DFT (r2SCAN) predicts that NbCoIr2 (Amm2, No. 38) has a magnetization M of 0.00 μ_B/atom. DFT (r2SCAN) predicts that the 121Sb Mössbauer resonance in VCuSb (I4/mmm, No. 139) has a chemical isomer shift of antimony with respect to InSb of 0.53 mm/s, a quadrupole coupling eQV_zz at the Sb site of 5.15 mm/s, an EFG Vzz (Sb) of -11.7 ×10²¹ V/m² and an EFG asymmetry (Sb) of 0.00. DFT (r2SCAN) predicts that Mg3Cr2Al18 (Fd-3m, No. 227) has a Bader volume averaged over Mg sites of 7.0 Å³, a Bader volume averaged over Cr sites of 18.7 Å³ and a Bader volume averaged over Al sites of 17.5 Å³. DFT (r2SCAN) predicts that VIrSi (Pnma, No. 62) has an enthalpy of formation of -0.80 eV per atom. r²SCAN+rVV10 predicts that C8H6Br4 (P-1, No. 2) has an average electron effective mass of 3.30 m_0. DFT (r2SCAN) predicts that CaCu2Ga3 (P6/mmm) has a g(EF) of 0.24 per eV per atom. r²SCAN+rVV10 gives C6H6NBr (P2_1/m, No. 11) a bulk modulus of 11 GPa. DFT (r2SCAN) gives NbMoGe (Pnma, No. 62) an Im ε_inter at ħω = 0.5 eV of 92, an Im ε_inter at ħω = 0.75 eV of 61, an Im ε_inter at ħω = 1 eV of 38, an Im ε_inter at ħω = 1.25 eV of 29, an Im ε_inter at ħω = 1.5 eV of 26 and an Im ε_inter at ħω = 2 eV of 23. DFT (r2SCAN) gives CaLa3Pt2 (Pmc21) a R(450 nm) of 38 %, a R(550 nm) of 53 %, a R(633 nm) of 60 % and a R(650 nm) of 61 %. DFT (r2SCAN) gives Y3MgIn2 (Cmmm, No. 65) a g(EF) of 0.60 per eV per atom. DFT (r2SCAN) gives Sr3Mg (P4/mmm, No. 123) a bulk modulus of 15 GPa. DFT (r2SCAN) predicts that KLaZrO4 (P-42_1m, No. 113) has an occupation n_3p per K atom of 6.0, an occupied K 3p band center relative to the valence band maximum of -11.71 eV, an occupation n_5d per La atom of 1.2, an occupied La 5d band center relative to the valence band maximum of -1.83 eV, an occupation n_4f per La atom of 0.2 and an occupied La 4f band center relative to the valence band maximum of -0.99 eV. DFT (r2SCAN) predicts that CaPdSn4 (Cmmm) has an enthalpy of formation of -0.36 eV per atom. r²SCAN+rVV10 gives AgBi2SnSe5 (Cmc21) an average net Bader charge per Ag atom of 0.35 e, an average net Bader charge per Bi atom of 1.10 e, an average net Bader charge per Sn atom of 1.07 e and an average net Bader charge per Se atom of -0.72 e. DFT (r2SCAN) predicts that K3CdH5 (I4/mcm, No. 140) has an in-plane (ab) hole effective mass of 6.8 m_0 and a hole mass parallel to the c-axis of 2.1 m_0. r²SCAN+U gives Ba3ScPu2O9 (P3m1) a net spin moment with SOC of 0.99 μB per formula unit. DFT (r2SCAN) gives beta-Ta2H (C222) a calculated band-gap energy (incl. SOC) of 0.00 eV. DFT (r2SCAN) predicts that Y3RhIn3Sn2 (P-62m, No. 189) has a Drude plasma energy ħΩ_p of 2.85 eV, an rms electron group velocity at EF of 5.28 ×10⁵ m/s, a ρ0λ product of 32.7 ×10⁻¹⁶ Ω m², a smallest principal plasma frequency of 2.83 eV, a max. plasma freq. of 2.89 eV and a resistivity–mean free path product along the best axis of 28.6 ×10⁻¹⁶ Ω m². r²SCAN+U gives VSiO(PO4)2 (P4/ncc, No. 130) a Néel temperature of 1.3 K, a mean-field ordering temperature of 1.8 K, a paramagnetic Curie–Weiss temperature of -0.46 K, a width of the magnon spectrum of 1.3 meV, a maximum magnon velocity v_max of 0.39 km s⁻¹ and a lowest magnon velocity of 0.29 km s⁻¹. DFT (r2SCAN) gives Pd9ZnSb2 (P4/mmm, No. 123) an EFG Vzz (Zn) of 0.94 ×10²¹ V/m², an EFG asymmetry (Zn) of 0.00, a Zn quadrupolar coupling magnitude of 2.78 MHz, a maximum zinc nuclear quadrupole resonance (NQR) frequency of 0.835 MHz, an EFG Vzz (Sb) of 0.62 ×10²¹ V/m² and an EFG asymmetry (Sb) of 0.00. DFT (r2SCAN) predicts that α-Ga2O3 (R-3c) has an occupation n_4s per Ga atom of 0.5, an occupied Ga 4s band center relative to the valence band maximum of -5.46 eV, an occupation n_4p per Ga atom of 0.7, an occupied Ga 4p band center relative to the valence band maximum of -3.37 eV, an occupation n_2p per O atom of 4.9 and an occupied O 2p band center relative to the valence band maximum of -2.23 eV. r²SCAN+rVV10 shifted to the HSE06 gap gives baria (P6_3/mmc, No. 194) a n⊥c (λ = 589 nm) of 1.91 and a RI at 589 nm (along c) of 1.84. Experiment gives BaO (Fm-3m) a refractive index of 1.98 (at 589.3 nm, 293 K). Experiment gives BaO (rock-salt, Fm-3m) a refractive index of 1.98 (at 589 nm). DFT (r2SCAN) gives CrMnB (C2/c, No. 15) a g(EF) of 0.39 per eV per atom. DFT (r2SCAN) gives TiVW4 (C2/m) an atomic volume of 15.5 Å3/atom.